First-principles data

| Formula | Symmetry | System | Theory | Remark | Result |
|---|---|---|---|---|---|
| Al2 As2 Ga2 P1 Sb1 | Aem2, orthorhombic | - | DFT (PBEsol) | - | electron effective mass 0.14 m_e |
| C2 Pb1 Si1 | I-42d, tetragonal | - | GW (G0W0 from PBE) | - | calculated band gap 1.7 eV |
| Ag3Sn | Pm-3m | on the lattice of Pt3Sn | MACE-MPA-0 (machine-learned potential) | without LO-TO splitting | highest zone-center phonon 195 cm-1 |
| Bi1 Cu1 Se2 | R3m, rhombohedral | - | rSCAN | - | calculated band gap 0.0 eV |